Computed values

[HSE06-D3//r²SCAN+rVV10] SiH2(NEt2)2 adsorbed on α-cristobalite SiO2(101) with 4.9 Si-CH3 per nm², coverage 0.61 per nm², intact (remark: not checked against measurements): electronic adsorption energy ΔE_ads, exothermic negative = -0.65 eV
[rev-vdW-DF2] RhH(PF3)4 adsorbed on the Al/Rh termination of RhAl(110) (remark: this method missed its lab check): adsorbate binding energy (negative = attractive) = -0.58 eV, reaction energy to form it from solid rhodium and gaseous HF, PH3 and H2 = -8.07 eV
[RPBE-D3//r²SCAN+rVV10] Si(nPr)(OMe)3 adsorbed on Si(100)-(2×1), with one OH and one H on each dimer, and every OH on the same side of the row, coverage 0.42 per nm², intact (remark: not checked against measurements): electronic adsorption energy ΔE_ads, exothermic negative = -0.74 eV
[rev-vdW-DF2] SiI4 adsorbed on Si-terminated PtSi(011) (axes b < a < c) (remark: this method missed its lab check; a pose with a barely broken bond is lower; some starts fell apart, so it may be short-lived): adsorbate binding energy (negative = attractive) = -0.72 eV, reaction energy to form it from the gases HI, SiH4 and H2 = -3.38 eV
[optB88-vdW] Ta(NMe2)5 adsorbed on bare C54-TiSi2(001), coverage 0.64 per nm², intact (remark: not checked against measurements; the thin slab distorts; the surface is metastable, as it has a lower form; at best metastable, as a reacted form is lower in r2SCAN+rVV10): electronic adsorption energy ΔE_ads, exothermic negative = -1.64 eV
[rev-vdW-DF2] SiMe3(OH) adsorbed on bare cubic TaN(100), distorted, coverage 0.65 per nm², intact (remark: the same calculation in r2SCAN+rVV10 missed its lab check; the thin slab distorts; the surface is metastable, as it has a lower form; at best metastable, as a reacted form is lower in r2SCAN+rVV10): electronic adsorption energy ΔE_ads, exothermic negative = -1.22 eV
[r²SCAN+rVV10] SiH3(NMe2) adsorbed on amorphous InGaZnO4 with 6.9 OH per nm², coverage 0.86 per nm², intact (remark: not checked against measurements; partly dissociated, with a bond stretched by over 18%; one small patch, and a learned potential made the glass; the surface is metastable, as it has a lower form): electronic adsorption energy ΔE_ads, exothermic negative = -1.33 eV
[r²SCAN+rVV10//rev-vdW-DF2] Mo((CH3)3CN)2(N(CH3)2)2 adsorbed on Mo(321) (remark: the same calculation in rev-vdW-DF2 missed its lab check; some starts fell apart, so it may be short-lived): adsorbate binding energy (negative = attractive) = -5.31 eV, reaction energy to form it from solid molybdenum and gaseous CH4, NH3 and H2 = 6.69 eV
[HSE06-D3//r²SCAN+rVV10] bare m-HfO2(-111) with adsorbed NH2, coverage 0.76 per nm², intact (remark: not checked against measurements): electronic adsorption energy ΔE_ads, exothermic negative = -1.25 eV
[RPBE//rev-vdW-DF2] atomic Cl adsorbed on Al/Ni-terminated NiAl(110) precovered with 6.4 CH per nm², 0.94 nm² cell (remark: the same calculation in rev-vdW-DF2 missed its lab check on clean surfaces; the surface itself rearranges; the layer has a lower arrangement that the search missed): adsorbate binding energy (negative = attractive) = -3.00 eV, change in adsorption energy relative to the clean surface (positive = weaker binding) = -0.22 eV
[ωB97M-V//r²SCAN+rVV10] Si2Cl6 on H-terminated Si0.5Ge0.5(100)-(2×1), with one H per dimer atom, coverage 0.82 per nm², intact (remark: not checked against measurements; one random arrangement of the alloy): electronic adsorption energy ΔE_ads, exothermic negative = -0.66 eV
[rev-vdW-DF2//r²SCAN+rVV10] BiMe3 adsorbed on hydroxylated α-Al2O3(0001), with 15.3 bridging OH per nm², coverage 0.73 per nm², intact (remark: not checked against measurements): electronic adsorption energy ΔE_ads, exothermic negative = -0.43 eV
[rev-vdW-DF2//r²SCAN+rVV10] RuCp2 adsorbed on Ge(100)-(2×1), with one H on each dimer atom, coverage 0.78 per nm², intact (remark: not checked against measurements): electronic adsorption energy ΔE_ads, exothermic negative = -0.50 eV
[HSE06-D3//r²SCAN+rVV10] SiH2(NEt2)2 adsorbed on hydroxylated hexagonal La2O3(0001), with 10.0 OH per nm², coverage 0.83 per nm², intact (remark: not checked against measurements; one of several forms of this termination; the surface is metastable, as it has a lower form; a bond of the surface opens): electronic adsorption energy ΔE_ads, exothermic negative = -1.71 eV
[rev-vdW-DF2] CH3OH adsorbed on Ir(111) precovered with 3.9 F per nm², 1.03 nm² cell (remark: this method missed its lab check on clean surfaces): adsorbate binding energy (negative = attractive) = -1.55 eV, change in adsorption energy relative to the clean surface (positive = weaker binding) = -0.84 eV
[CCSD(T)-corrected RPA+rSE//r²SCAN+rVV10] MeNH2 adsorbed on β-Si3N4(0001) with 6.0 NH2 and 6.0 NH per nm², coverage 0.67 per nm², intact (remark: not checked against measurements): electronic adsorption energy ΔE_ads, exothermic negative = -0.28 eV
[r²SCAN+rVV10//rev-vdW-DF2] NH3 adsorbed on Ru(0001) precovered with 1.9 chd per nm², 1.59 nm² cell, chd: 1,3-cyclohexadiene (remark: the same calculation in rev-vdW-DF2 missed its lab check on clean surfaces): adsorbate binding energy (negative = attractive) = -0.98 eV
[RPBE-D3//r²SCAN+rVV10] adsorbed SiH4 on hydroxylated anatase-TiO2(001), 4.7 terminal OH/nm², coverage 0.78 per nm², intact (remark: not checked against measurements; the real surface's reconstruction is left out): electronic adsorption energy ΔE_ads, exothermic negative = -0.32 eV
[r²SCAN+rVV10] SiH2I2 precursor or reactant on a fluorinated monoclinic ZrO2(-111) surface with 18.0 fluorine atoms per nm², coverage 0.75 per nm², intact (remark: not checked against measurements; the surface is metastable, as it has a lower form): electronic adsorption energy ΔE_ads, exothermic negative = -0.53 eV
[r²SCAN+rVV10//rev-vdW-DF2] PF3 on Ni/Si-terminated NiSi(111) with 13.0 preadsorbed Si atoms per nm², 1.54 nm² cell (remark: the same calculation in rev-vdW-DF2 missed its lab check on clean surfaces; the search may have missed a lower arrangement of the layer): adsorbate binding energy (negative = attractive) = -0.43 eV
[rev-vdW-DF2] CF2O adsorbed on Rh(211) (remark: this method missed its lab check; some starts fell apart, so it may be short-lived): adsorbate binding energy (negative = attractive) = -0.87 eV, E_f (vs. H2O(g), CH4(g), HF(g), H2(g)) = 1.89 eV
[RPA+rSE@PBEsol//r²SCAN+rVV10] HCl adsorbed on the hydroxylated bixbyite Y2O3 (111) surface (3.1 bridging OH nm⁻²), coverage 0.52 per nm², intact (remark: not checked against measurements; at best metastable, as a reacted form is lower in r2SCAN+rVV10): electronic adsorption energy ΔE_ads, exothermic negative = -0.35 eV
[optB88-vdW//rev-vdW-DF2] MoOI4 on Si-terminated hexagonal MoSi2(10-11) (remark: the same calculation in rev-vdW-DF2 missed its lab check): adsorbate binding energy (negative = attractive) = -3.82 eV, reaction energy to form it from solid molybdenum and gaseous HI, H2O and H2 = -5.15 eV
[rev-vdW-DF2//r²SCAN+rVV10] MeOH adsorbed on bare In0.5Ga0.5As(110), coverage 0.69 per nm², intact (remark: the same calculation in r2SCAN+rVV10 missed its lab check; the alloy is an ordered stand-in): electronic adsorption energy ΔE_ads, exothermic negative = -0.85 eV
[optB88-vdW//rev-vdW-DF2] CH3(ads) on θ-CuAl2(001) (Al-term., 8.2 N/nm² preadsorbed), 1.46 nm² cell (remark: the same calculation in rev-vdW-DF2 missed its lab check on clean surfaces; the surface itself rearranges; the search may have missed a lower arrangement of the layer; may include a further rebuilding of the surface): adsorbate binding energy (negative = attractive) = -2.36 eV, change in adsorption energy relative to the clean surface (positive = weaker binding) = -0.07 eV
[ωB97M-V//r²SCAN+rVV10] GeH4 adsorbed on bare MgO(100), coverage 0.71 per nm², intact (remark: not checked against measurements): electronic adsorption energy ΔE_ads, exothermic negative = -0.32 eV
[rev-vdW-DF2//r²SCAN+rVV10] MoO2Cl2 on H-terminated diamond(100)-(2×1), one H per dimer atom, coverage 0.99 per nm², intact (remark: not checked against measurements): electronic adsorption energy ΔE_ads, exothermic negative = -0.31 eV
[r²SCAN+rVV10] Mo(NtBu)2(NMe2)2 adsorbed on bare Co(0001), coverage 0.68 per nm², intact (remark: this method missed its lab check; partly dissociated, with a bond stretched by over 18%): electronic adsorption energy ΔE_ads, exothermic negative = -2.83 eV
[rev-vdW-DF2] (benzene)(1,3-cyclohexadiene)ruthenium adsorbed on TiN(111), with a full layer of NH in the places of the next N, coverage 1.08 per nm², intact (remark: not checked against measurements; an idealized termination): electronic adsorption energy ΔE_ads, exothermic negative = -0.59 eV
[RPBE//rev-vdW-DF2] chd adsorbed on Al-terminated γ-TiAl(110), chd: 1,3-cyclohexadiene (remark: the same calculation in rev-vdW-DF2 missed its lab check): adsorbate binding energy (negative = attractive) = 0.19 eV, E_f (vs. CH4(g), H2(g)) = 7.45 eV
[r²SCAN+rVV10] nitrogen adatom on the clean InP (110) surface, coverage 0.68 per nm² (remark: this method missed its lab check; a bond of the surface opens): electronic adsorption energy ΔE_ads, exothermic negative = -3.27 eV, E_ads (vs. ½ N2) = 1.53 eV
[r²SCAN+rVV10] Si2H6 adsorbed on the clean Cu(111) surface, coverage 1.14 per nm², intact (remark: this method missed its lab check; partly dissociated, with a bond stretched by over 18%; at best metastable, as a reacted form is lower in r2SCAN+rVV10): electronic adsorption energy ΔE_ads, exothermic negative = -1.49 eV